First-principles data

[DFT-HSE06] GeO2/Ge(001) interface with a nearby oxygen vacancy, 0.8 Å into the Ge from interface 2, at a site bonded to 2 Ge (remark: one site in one model; one charge is only metastable; not converged with the cell's size; this method missed its lab check): energy of the 0/-1 charge transition level above the valence-band maximum of germanium = 0.85 eV, E_CBM(Ge) − ε(0/-1) = -0.18 eV, 0/-1 trap level above the valence band edge of amorphous GeO2 = 4.02 eV, depth of the (0/-1) defect level below the conduction band edge of amorphous GeO2 = 1.17 eV, energy of the -1/-2 charge transition level above the valence-band maximum of germanium = 0.95 eV, E_CBM(Ge) − ε(-1/-2) = -0.29 eV
[DFT-HSE06] N substituting for the Ge atom at a dangling-bond site (three Ge back bonds) near the Al2O3/Ge(001) interface, 0.3 Å into the Ge from interface 1, the upper (001) face of Ge against Al2O3 (remark: one site in one model; this method missed its lab check): energy of the 0/-1 charge transition level above the valence-band maximum of germanium = 0.61 eV
[DFT-r2SCAN] Ge dangling bond (backed by two Ge and one O) with P in place of the Ge near the interface of HfO2 on Ge(001), 0.3 Å into the Ge from interface 2, the lower (001) face of Ge against HfO2 (remark: one site in one model; a metastable level in HSE06; includes a wider rearrangement of the stack; the same calculation in HSE06 missed its lab check): energy of the -1/-2 charge transition level above the valence-band maximum of germanium = 0.26 eV